Simulation summary

Calculations on the reaction HF* + O* → OH* + F* on Mo(110) with optB88-vdW//rev-vdW-DF2 (remark: not checked against measurements) yield a reaction energy (each species adsorbed separately) of -0.62 eV.
With optB88-vdW//rev-vdW-DF2, we obtain for the reaction AlH3(N(CH3)3)* → AlH2(N(CH3)3)* + H* on Ru(0001) (remark: this method puts whole depositions too far uphill) a reaction energy (each species adsorbed separately) of 0.01 eV.
Calculations on CC(CF3)O(a) → CF3CO(a) + C(a) on the iridium (211) surface with r2SCAN+rVV10//rev-vdW-DF2 (remark: not checked against measurements) yield a reaction energy (each species adsorbed separately) of -0.30 eV.
With HSE06-D3(BJ)//r2SCAN+rVV10 with a CCSD(T) cluster correction, we obtain for the etch step (*Ge)2(*SiH)SiH + H(g) → (*Ge)(*SiH)SiH2 + *Ge• (H• breaking the Si-Ge back bond, from the Si side; Ge in place of two of the site's Si neighbours) on mono-H-terminated Si(100)-(2×1) (one H bonded to each dimer atom) (1.18 nm^2 surface supercell) (remark: not checked against measurements) a reaction energy (from the separated reactants to the product) of -1.07 eV.
With rev-vdW-DF2//r2SCAN+rVV10, we obtain for the reaction O-Hf(C5H5)(NMe2)2* + OH → O-Hf(C5H5)(NMe2)(NMeCH2)* + H2O (hydrogen abstraction by a radical; following O-H* + HfCp(NMe2)3 → O-Hf(C5H5)(NMe2)2* + HNMe2; the grafted Hf is bonded to one O of the surface) on α-cristobalite SiO2(101) with 4.9 single Si-OH groups per nm² (periodic surface cell, 1.63 nm²) (remark: not checked against measurements) a reaction energy (from the separated reactants to the separated products) of -1.40 eV and a reaction energy (from the separated reactants to the separated products, at the best site found) of -1.46 eV.
With r2SCAN+rVV10//rev-vdW-DF2, we obtain for the reaction W(Cp)* + O* → W* + cyclo[CH(O)CHCHCHCH]* on W(110) (remark: this method puts whole depositions too far uphill) a reaction energy (each species adsorbed separately) of 1.55 eV.
Calculations on the reaction Rh(MeCp)(chd)* → Rh(chd)* + (MeCp)* on Rh(211) (chd: 1,3-cyclohexadiene) with r2SCAN+rVV10//rev-vdW-DF2 (remark: this method puts whole depositions too far uphill; the slab's lower magnetic state isn't used) yield a reaction energy (each species adsorbed separately) of -2.08 eV.
Calculations on the reaction Sr-O + H2O → Sr-OH + H-O of one molecule with one Sr-O bond in amorphous phase of SrTiO3 (attack at Sr in 7-fold O coordination, breaking a typical 2.59 Å bond to O, which has 1 Ti and 3 Sr nearest neighbors and bond angles of 106°, 110° and 118° with that bond) with PBE0-D3(BJ) on r2SCAN+rVV10 geometries (remark: the same calculation in r2SCAN+rVV10 missed its lab check on reaction energies; a learned potential made the glass; other bonds change too; the search is unsure in glasses with a metal; the attacked bond doesn't fully break) yield a reaction energy (from the free gas and the empty glass, negative if favourable) of 0.06 eV.